Compound & Case & Functional & Remark & Distance from Si to its nearest bonded H neighbour [Å] & d$_{max}$(Si–H) [Å] & Si–N bond length [Å] & Shortest adsorbate–surface Si–Ni distance [Å] & d$_{max}$(Si–Ni) to the surface [Å] & z coordinate relative to the highest non-hydrogen atom of the slab without adsorbate [Å] \\
\hline
bare NiSi(010), in the setting Pnma, whose b is the shortest axis & Si atom (bonded to 3 H and N, and to 2 Ni of the surface) of intact adsorbed SiH3(NMe2), coverage 0.89 per nm² & r²SCAN+rVV10 & the thin slab distorts; the surface is metastable, as it has a lower form & 1.49 & 1.71 & 1.87 & 2.21 & 2.27 & 2.0 \\